Simulation summary

ωB97M-V//ωB97X-D3(BJ) predicts that Si(SiH₃)⁺(g) → Si(g) + SiH₃⁺(g) (remark: not checked against measurements) has a ΔE_diss(0 K) of 3.02 eV. DFT (LDA) predicts that monoclinic (P21/c) HfO2 with Al on 12.5% of the cation sites and compensating vacancies on 3.12% of the O sites, with the dopants filling adjacent cation planes in turn, normal to the polar phase's a axis (σ = 0, Hf₂₈Al₄O₆₂ supercell) (remark: not checked against measurements) has an energy relative to the polar orthorhombic Pca2_1 phase of -68.8 meV per formula unit.